Calculated properties

cubic ordered SrSe$_{0.25}$S$_{0.75}$ [Pm-3m] by r2SCAN => volumetric mass density 3.832 g/cm3, mean distance to the closest neighbouring atom 3.054 angstrom, unit-cell parameter a 6.107 angstrom, mean Se–neighbor distance (6 nearest neighbors) 3.054 angstrom, mean S–neighbor distance (6 nearest neighbors) 3.054 angstrom
rhombohedral ordered Cd$_{0.5}$Zn$_{0.5}$Sn$_{0.5}$Ge$_{0.5}$O$_3$ [R3] by PBE => volumetric mass density 6.405 g/cm3, mean distance to the closest neighbouring atom 1.985 angstrom, unit-cell parameter a 5.323 angstrom, lattice constant c 14.74 angstrom, mean Sn–neighbor distance (6 nearest neighbors) 2.098 angstrom, mean Ge–neighbor distance (6 nearest neighbors) 1.957 angstrom
rhombohedral K$_4$CdAsP [R3m] by r2SCAN => volumetric mass density 2.385 g/cm3, mean distance to the closest neighbouring atom 2.948 angstrom, unit-cell parameter a 5.736 angstrom, lattice constant c 27.47 angstrom, average distance from P to the nearest atom 2.394 angstrom, average distance from As to the nearest atom 2.483 angstrom
triclinic Hf$_2$TiGeO$_8$ [P1] by PBE => volumetric mass density 7.699 g/cm3, mean distance to the closest neighbouring atom 1.906 angstrom, unit-cell parameter a 4.935 angstrom, lattice constant b 4.982 angstrom, lattice constant c 5.351 angstrom, mean Ti–neighbor distance (5 nearest neighbors) 1.942 angstrom
Ba2SrCaNb4O12 [I4/mmm] by r2SCAN => volumetric mass density 6.000 g/cm3, mean distance to the closest neighbouring atom 2.185 angstrom, unit-cell parameter a 5.737 angstrom, lattice constant c 16.24 angstrom, mean Sr–neighbor distance (12 nearest neighbors) 2.840 angstrom, mean Ca–neighbor distance (12 nearest neighbors) 2.831 angstrom
trigonal Al$_6$P$_2$NAs$_3$ [P31m] by r2SCAN => volumetric mass density 3.298 g/cm3, mean distance to the closest neighbouring atom 2.199 angstrom, unit-cell parameter a 6.574 angstrom, lattice constant c 6.225 angstrom, mean P–neighbor distance (4 nearest neighbors) 2.424 angstrom, mean N–neighbor distance (4 nearest neighbors) 1.968 angstrom
Sc5InY2N8 [Pm] by r2SCAN => volumetric mass density 5.259 g/cm3, mean distance to the closest neighbouring atom 2.279 angstrom, unit-cell parameter a 5.687 angstrom, lattice constant b 3.277 angstrom, lattice constant c 10.83 angstrom, cell angle beta (conventional cell) 99.96 °
orthorhombic HfV$_2$C$_3$ [Immm] by PBEsol => volumetric mass density 8.757 g/cm3, mean distance to the closest neighbouring atom 2.109 angstrom, unit-cell parameter a 3.041 angstrom, lattice constant b 4.345 angstrom, lattice constant c 9.082 angstrom, mean Hf–neighbor distance (6 nearest neighbors) 2.205 angstrom